Computed values

compound  system  theory  Ti Bader charge (ground state) [e]  q_Bader(Ti) with the core hole (hole charge included) [e]  increase in the adsorbate's Bader electron population with the core hole (an overestimate of the charge transfer)
bare TiN (100) substrate  Ti atom (bonded to 4 Cl, and to N of the surface) of intact adsorbed TiCl4, coverage 0.86 × 10¹⁴ cm⁻²  r²SCAN on r²SCAN+rVV10 geometries  1.76  1.40  1.28